{"compound": "one Cl atom on free-standing monolayer h-BN with a six-atom hole (one ring)", "system": "where it lands", "method": "RPBE-D3(0) on r2SCAN+rVV10 geometries", "total m_spin [μ_B]": 1}
{"compound": "4H-SiC", "system": "antisite Si on the C sublattice neighboring antisite Si on the C sublattice, 4H polytype, charge +1, spin 1/2, on the hexagonal site of C and the hexagonal site of C, about Cs symmetry, nucleus: Si with 2 C at 1.81 Å and 2 Si at 2.17 Å, 2.17 Å from the atom with the most spin", "method": "HSE06", "remark": "the isotropic part lacks core polarization", "smallest-magnitude principal value of the ²⁹Si hyperfine tensor [MHz]": -0.11, "²⁹Si principal hyperfine coupling constant (intermediate in magnitude) [MHz]": 0.86, "largest-magnitude principal component of A(²⁹Si) [MHz]": -72.6}
{"compound": "chlorinated m-HfO2(-111) with 2.3 singly coordinated and 6.9 bridging Cl per nm²", "system": "recoil ejection of Cl from the surface, kick along the outward normal to the Cl atom, which has 3 Cl-Hf bonds to the surface and lies 0.47 Å below the highest atom, 1.31 nm² cell at 0 K, one trajectory after a recoil of 5.999 eV", "method": "r2SCAN molecular dynamics", "remark": "the fragment may still share charge with the slab where its flight was stopped", "potential energy change ΔV at 9.34 fs along the trajectory [eV]": 0.70, "potential energy change ΔV at 19.93 fs along the trajectory [eV]": 1.83, "potential energy change ΔV at 32.05 fs along the trajectory [eV]": 2.76, "potential energy change ΔV at 43.55 fs along the trajectory [eV]": 3.32, "potential energy change ΔV at 59.26 fs along the trajectory [eV]": 3.90, "potential energy change ΔV at 76.92 fs along the trajectory [eV]": 4.24}
{"compound": "H2O* on Al/Rh-terminated RhAl(110) precovered with 8.9 O*/nm²", "system": "1.01 nm² cell", "method": "RPBE//rev-vdW-DF2", "remark": "the same calculation in rev-vdW-DF2 missed its lab check on clean surfaces; the surface itself rearranges; may include a further rebuilding of the surface", "binding energy to the surface (negative if bound) [eV]": -0.73, "change in adsorption energy relative to the clean surface (positive = weaker binding) [eV]": -0.57}
{"compound": "amorphous In-Ga mixed oxide with a molar In-to-Ga ratio of 1:5", "system": "O atom (bonded to 3 Ga; 3.05 Å from the defect) at an O vacancy holding one H (charge -1; as H on metal; the missing O was bonded to 1 In and 2 Ga; nearest metals Ga at 1.7 Å, In at 1.9 Å, Ga at 2.1 Å, Ga at 3.1 Å and Ga at 3.6 Å)", "method": "HSE06 on r2SCAN geometries", "remark": "such values missed their lab check; a learned potential made the glass; metals trap two of the electrons, and in HSE06 such forms are almost never as stable as charge +1", "C_Q(¹⁷O) [MHz]": 5.58}
{"compound": "solid Re(C8H7)(CO)3 (C8H7 has SMILES C1=Cc2ccc[c-]2C1)", "system": "molecular crystal, space group P-1, 2 formula units per primitive cell", "method": "r2SCAN-D4//rev-vdW-DF2", "remark": "the same calculation in rev-vdW-DF2 missed its lab check on differences between like compounds", "sublimation energy excluding zero-point and thermal contributions [kJ mol⁻¹]": 99.7, "molar sublimation enthalpy Δ_subH_m(298 K) [kJ mol⁻¹]": 94.0, "D4 term of the sublimation energy excluding zero-point and thermal effects [kJ mol⁻¹]": 55.1}
{"compound": "In0.5Ga0.5P(001)-2x2 covered with H", "system": "band of the P-H stretch of PH bonded to Ga, In and P (one mode per cell) at the reacting site before the step Zn(CH3)2(g) + H* → ZnCH3* + CH4(g) (at a surface P atom; with one H on each dimer), 1.3 nm² cell", "method": "r2SCAN+rVV10", "average length of the stretching bonds [angstrom]": 1.414, "Cartesian force constant of the bonded pair projected onto the bond axis [eV/Å²]": 20.3}
{"compound": "Ru(0001) with 0.25 ML of O in hcp hollows, (2×2)", "system": "band of the bend of CH bonded to two C and Ru (mixed with the skeletal bend at CH bonded to two C and Ru; the 4th highest in wavenumber of 5 such; 11 modes per cell) at the reacting site after the step RuCp2 → C10H9Ru* + H* (RuCp2 dissociates at a C-H bond of a ring), 1.0 nm² cell", "method": "r2SCAN+rVV10", "remark": "the product may have lower forms", "contribution of the assigned motion to the band [%]": 78}